Computed values

compound; symmetry; system; theory; remark; result
triclinic NaMoO2; P-1, No. 2; Ta substituting for Mo (site 2 of 2), 1-in-8 replacement; DFT-HSE06; -; DOS near E_F (about ±0.4 eV) 0.095 states/eV per atom
tetragonal V4W3; I4/mmm, No. 139; neutral vanadium monovacancy (site 2 of 2), simulation box of 35 atoms; DFT-r2SCAN; -; DOS near E_F (about ±0.4 eV) 1.011 states/eV per atom
tetragonal TiAu4; I4/m, No. 87; Al substituting for Au, doped with 25% aluminum; DFT-HSE06; doubtful: the average over energy may be far from the value at the Fermi level itself, and can even change the other way; DOS near E_F (about ±0.4 eV) 0.351 states/eV per atom
tetragonal W5Mo3; P4/mmm, No. 123; neutral W monovacancy (site 2 of 3), simulation box of 32 atoms; HISS; -; DOS near E_F (about ±0.4 eV) 0.396 states/eV per atom
tetragonal MgSc3Au2; P4/mmm, No. 123; neutral Mg-on-Sc antisite (14-fold site), simulation box of 54 atoms; DFT-HSE06; -; DOS near E_F (about ±0.4 eV) 0.563 states/eV per atom
hexagonal Ti3GeN2; P63/mmc, No. 194; -; HSE03; -; DOS near E_F (about ±0.4 eV) 0.369 states/eV per atom
Cr3C; Pnma; -; DFT-PBEsol; -; DOS near E_F (about ±0.4 eV) 0.840 states/eV per atom
orthorhombic BaVNiAsP; C2221, No. 20; -; optB88-vdW; -; "DOS near E_F (about ±0.4 eV) 0.533 states/eV per atom; spin polarization near the Fermi level 38.97 %; highest spin magnetic moment among all atomic sites 1.110 μ_B"